## orthorhombic InAlGa₂SbAs₃ in #25
r2SCAN meta-GGA results
cell volume per atom: 25.7 Å^3/atom

## tetragonal HfTiMoNi in #99
HSE06 hybrid DFT results
remark: doubtful: it includes the strain energy of another functional's geometry
enthalpy of formation: -0.21 eV atom⁻¹

## cubic rubidium magnesium trichloride, Cu_{Mg}, 1/7 substitution
DFT (PBEsol) results
substitution energy E_sub: 4.73 eV

## monoclinic Ti₃Ta₂C₄ in #12
r²SCAN+SOC results
remark: doubtful: it includes the strain energy of another functional's geometry
enthalpy of formation: -0.94 eV atom⁻¹

## TiCu2 in P63/mmc, (10-10) surface, 8.3 Å film
DFT (PBEsol) results
E_surf: 1.92 J/m2

## tetragonal Fe₅Pt₂PdNi₂ in #99
LAK results
remark: doubtful: it includes the strain energy of another functional's geometry
enthalpy of formation: -0.18 eV atom⁻¹

## tetragonal Ti₄TaAl₅ in #123, Ga_{Al} (site 2 of 3), 1/20 substitution
r2SCAN meta-GGA results
substitution energy E_sub: 0.00 eV

## orthorhombic Mg₈AuAl₂ in #71, (001) facet, 7.1 Å thick film
BEEF-vdW results
remark: doubtful
electronic DOS in a window of about ±0.2 eV centered on the Fermi energy: 0.553 states/eV per atom

## Ba2GaTe4 in P21/m, Bi substituting for Te (site 2 of 3), 1 in 16
r²SCAN+SOC results
remark: doubtful: the k-mesh, or the interpolation on it, may be too coarse
electronic DOS in a window of about ±0.4 eV centered on the Fermi energy: 0.150 states/eV per atom

## MgCdIn4O8 in R3m, neutral O vacancy (next to 3 In and 1 Mg), 28-atom cell, from the pure elements
r²SCAN+D3(BJ)-ATM results
E_form: 4.86 eV

## tetragonal magnesium boronitride in #123, Bᵢ×, 56-atom host supercell, chemical potentials taken from the elemental phases
BEEF-vdW results
remark: doubtful: it includes the strain energy of another functional's geometry
E_form: 2.21 eV

## half-Heusler NbCoGe
RS-DDH results
calculated largest eigenvalue gap in the neighborhood of the Fermi level: 1.378 eV
calculated energy of the lowest unoccupied state relative to the highest occupied state: 1.378 eV